Simulation summary

Crystal & System & Method & Remark & Log10 of the rate constant of crossing the barrier in s⁻¹ (from the adsorbed state, 100 °C) & Log10 of the rate constant of crossing the barrier in s⁻¹ (from the adsorbed state, 200 °C) & Log10 of the rate constant of crossing the barrier in s⁻¹ (from the adsorbed state, 300 °C) & Log10 of the rate constant of crossing the barrier in s⁻¹ (from the adsorbed state, 400 °C) \\
\hline
α-cristobalite SiO$_{2}$(101) terminated by 4.9 non-geminal single silanol groups per nm² & reaction O-H* + SiH(NMe2)3 → O-Si(NMe2)3* + H2 (first ligand exchange), lateral cell area of 1.63 nm² & transition-state theory on HSE06-D3(BJ)//r²SCAN+rVV10 & r2SCAN+rVV10 missed its lab check on barriers & -11.5 & -6.3 & -2.9 & -0.5 \\